a (11-20)-oriented KMgSbCl6 surface [P312] (film thickness 6.7 Å) was studied in HISS, where its calculated band gap equals 5.28 eV.
potassium hexafluoroplatinate(V) (KPtF6) [R-3] was studied in GGA-PBEsol, where its calculated band gap equals 0.00 eV.
a (110)-oriented TiTa2Se4 surface [C2/m] (film thickness 13.1 Å) was studied in GGA-PBEsol, where its calculated band gap equals 0.00 eV.
a (11-20)-oriented BeCd4SSe4 surface [R3m] (film thickness 4.1 Å) was studied in HSE06 hybrid DFT, where its calculated band gap equals 3.08 eV.
Within HISS, a (110)-oriented Ti3Mo2Pt surface [P4/mmm] (film thickness 6.7 Å) is found to have a calculated band gap of 0.00 eV.
An atomically thin sheet of BiSbTe3 [R3m] (2-layer-thick film) was studied in DFT-LDA, where its calculated band gap equals 0.46 eV.
The (101) surface of Ba5Sr4Mg [P4/mmm] (8.6 Å film) was studied in r2SCAN+SOC, where its calculated band gap equals 0.00 eV.
BaAg2BSe4 [I-42m] was studied in HSE06 hybrid DFT, where its calculated band gap equals 0.00 eV.
a (100)-oriented SrCaHgP2 surface [Cmc2_1] (film thickness 8.5 Å) was studied in HSE06 hybrid DFT, where its calculated band gap equals 1.27 eV.
Within HSE06 hybrid DFT, a (110)-oriented Pd4NiIn5 surface [P4/mmm] (film thickness 4.5 Å) is found to have a calculated band gap of 0.00 eV.
CoTeBr [Pmmn] was studied in HSE06 hybrid DFT, where its calculated band gap equals 0.00 eV.
a (010)-oriented ordered Rb0.4Na0.6Br surface [C2/m] (film thickness 6.7 Å) was studied in HSE06 hybrid DFT, where its calculated band gap equals 4.37 eV.